* YSc₂AlN₄ (R3m): PET-OMAD-S (machine-learned potential) elastic stiffness constant C44 121.5 GPa, polycrystalline Poisson's ratio ν (Hill average) 0.234, longitudinal acoustic velocity (polycrystalline average) 8.664 km s⁻¹, transverse sound velocity v_t of the polycrystalline aggregate 5.109 km s⁻¹, Debye temperature from elastic constants 753.5 K
* In4PAs2Sb (I-4): GFN1-xTB (tight binding) cell volume per atom 29 Å³/atom